[r2SCAN+U shifted to the HSE06 gap] SrNi2V2O8 [I41cd]: refractive index at 589 nm (across c) = 2.20, refractive index at 589 nm (along c) = 2.16
[r2SCAN shifted to the HSE06 gap] ScAsO4·H2O [P-1]: refractive index at 589 nm (at 35° from b) = 1.71, refractive index at 589 nm (at 17° from c) = 1.72, refractive index at 589 nm (at 55° from b) = 1.74
[r2SCAN shifted to the HSE06 gap] C3 Ga1 N1 Si3 [Pm]: refractive index at 589 nm (along b) = 2.48, refractive index at 589 nm (along c) = 2.48, refractive index at 589 nm (along a) = 2.54
[r2SCAN+U shifted to the HSE06 gap] MgMnGa2O6 [R3]: refractive index at 589 nm (across c) = 2.17, refractive index at 589 nm (along c) = 2.15
[r2SCAN+U+rVV10 shifted to the HSE06 gap] Na2HgMnBr6 [R3]: refractive index at 589 nm (across c) = 2.12, refractive index at 589 nm (along c) = 2.13
[r2SCAN+rVV10 shifted to the HSE06 gap] S6 Sr1 U2 [P-31m]: refractive index at 589 nm (across c) = 2.69, refractive index at 589 nm (along c) = 2.38
[r2SCAN+U shifted to the HSE06 gap] Ag1 Br8 Li2 U1 [P-1]: refractive index at 589 nm (at 46° from c) = 1.23, refractive index at 589 nm (at 24° from b) = 1.95, refractive index at 589 nm (at 32° from a) = 2.00
[r2SCAN+rVV10 shifted to the HSE06 gap] C14H11O4Rb [C2/c]: refractive index at 589 nm (along b) = 1.58, refractive index at 589 nm (at 38° from c) = 1.85, refractive index at 589 nm (at 43° from a) = 1.95
[r2SCAN shifted to the HSE06 gap] CsRb3Cd2Ge2 [Pm]: refractive index at 589 nm (at 21° from c) = 2.78, refractive index at 589 nm (at 38° from a) = 3.72, refractive index at 589 nm (along b) = 4.27
[r2SCAN shifted to the HSE06 gap] Ce3 N8 Pu1 Sr4 [R-3m]: refractive index at 589 nm (across c) = 3.38, refractive index at 589 nm (along c) = 2.86
[r2SCAN+rVV10 shifted to the HSE06 gap] Br4 Cs2 Ge1 I2 [I4/mmm]: refractive index at 589 nm (across c) = 2.12, refractive index at 589 nm (along c) = 2.24
[r2SCAN+rVV10 shifted to the HSE06 gap] C5H6AgN3O3 [P1]: refractive index at 589 nm (nearly perpendicular to the bc plane) = 1.62, refractive index at 589 nm (at 54° from b) = 1.92, refractive index at 589 nm (at 35° from c) = 2.01
[r2SCAN+U shifted to the HSE06 gap] CdV2O(PO4)2 [Pnma]: refractive index at 589 nm (along a) = 1.90, refractive index at 589 nm (along b) = 1.99, refractive index at 589 nm (along c) = 1.86
[r2SCAN+rVV10 shifted to the HSE06 gap] Ca4HgBr8 [C2/m]: refractive index at 589 nm (at 25° from a) = 1.84, refractive index at 589 nm (at 14° from c) = 1.84, refractive index at 589 nm (along b) = 1.86
[r2SCAN+U+rVV10 shifted to the HSE06 gap] Cl6 Li1 W1 [P1]: refractive index at 589 nm (at 26° from c) = 2.28, refractive index at 589 nm (at 47° from a) = 2.35, refractive index at 589 nm (at 42° from b) = 2.43
[r2SCAN shifted to the HSE06 gap] Ho2(C2O4)(HPO3)2·4H2O [P-1]: refractive index at 589 nm (at 46° from b) = 1.56, refractive index at 589 nm (at 44° from b) = 1.62, refractive index at 589 nm (at 34° from c) = 1.67
[r2SCAN shifted to the HSE06 gap] La2YScS6 [P21/c]: refractive index at 589 nm (nearly perpendicular to the ab plane) = 2.61, refractive index at 589 nm (at 7° from a) = 2.63, refractive index at 589 nm (along b) = 2.69
[r2SCAN+rVV10 shifted to the HSE06 gap] PS5Cl [P1]: refractive index at 589 nm (at 32° from b) = 2.04, refractive index at 589 nm (at 41° from a) = 2.14, refractive index at 589 nm (at 48° from c) = 2.55
[r2SCAN+U shifted to the HSE06 gap] Cr1 Cu1 F6 Li1 [C2/c]: refractive index at 589 nm (along b) = 1.58, refractive index at 589 nm (at 35° from c) = 1.58, refractive index at 589 nm (at 36° from a) = 1.63
[r2SCAN shifted to the HSE06 gap] BaCu2GeS4 [I222]: refractive index at 589 nm (along a) = 2.63, refractive index at 589 nm (along b) = 2.48, refractive index at 589 nm (along c) = 2.50
[r2SCAN+rVV10 shifted to the HSE06 gap] PbS [P63/m]: refractive index at 589 nm (across c) = 3.73, refractive index at 589 nm (along c) = 4.06 [lab value: PbS (Fm-3m): refractive index = 4.1; PbS (rock salt, Fm-3m): refractive index = 4.1 (300 K)]
[r2SCAN+rVV10 shifted to the HSE06 gap] C17H12MnNO4 [P-1]: refractive index at 589 nm (at 25° from a) = 1.72, refractive index at 589 nm (at 20° from b) = 1.98, refractive index at 589 nm (at 36° from c) = 2.12
[r2SCAN+rVV10 shifted to the HSE06 gap] C18H10CrO5 [P-1]: refractive index at 589 nm (at 44° from b) = 1.93, refractive index at 589 nm (at 36° from a) = 2.06, refractive index at 589 nm (at 43° from c) = 2.24
[r2SCAN shifted to the HSE06 gap] K1 O6 Te2 Y1 [Pnma]: refractive index at 589 nm (along a) = 1.85, refractive index at 589 nm (along b) = 1.96, refractive index at 589 nm (along c) = 1.90
[r2SCAN shifted to the HSE06 gap] K2 Nb1 O6 Pa1 [P4mm]: refractive index at 589 nm (across c) = 2.09, refractive index at 589 nm (along c) = 2.05
[r2SCAN shifted to the HSE06 gap] Ba2NdSbO6 [R-3]: refractive index at 589 nm (across c) = 1.98, refractive index at 589 nm (along c) = 1.96
[r2SCAN+rVV10 shifted to the HSE06 gap] C2H8Li2N10O3 [P-1]: refractive index at 589 nm (nearly perpendicular to the bc plane) = 1.59, refractive index at 589 nm (at 29° from b) = 1.65, refractive index at 589 nm (at 36° from c) = 1.79
[r2SCAN+U shifted to the HSE06 gap] Cu3 Ni1 O9 P2 [P21/c]: refractive index at 589 nm (along b) = 1.89, refractive index at 589 nm (at 13° from c) = 1.90, refractive index at 589 nm (at 24° from a) = 2.01
[r2SCAN+rVV10 shifted to the HSE06 gap] As1 In4 P3 [Amm2]: refractive index at 589 nm (along a) = 3.51, refractive index at 589 nm (along b) = 3.50, refractive index at 589 nm (along c) = 3.50
[r2SCAN shifted to the HSE06 gap] Na2CePmS4 [P2/m]: refractive index at 589 nm (perpendicular to the bc plane) = 2.05, refractive index at 589 nm (along b) = 2.17, refractive index at 589 nm (along c) = 2.17
[r2SCAN+rVV10 shifted to the HSE06 gap] Cs2 Pb2 S3 [P21/c]: refractive index at 589 nm (nearly perpendicular to the ab plane) = 2.55, refractive index at 589 nm (along b) = 2.58, refractive index at 589 nm (at 5° from a) = 2.90
[r2SCAN+rVV10 shifted to the HSE06 gap] BaIn2Te4 [I422]: refractive index at 589 nm (across c) = 3.05, refractive index at 589 nm (along c) = 3.47